compound; symmetry; theory; computed band gap [eV]
RbPbI2Br; Pmmm; PBE0@PBE; 3.55
trigonal Hg3SSe2; P-3m1; HSE06; 0.00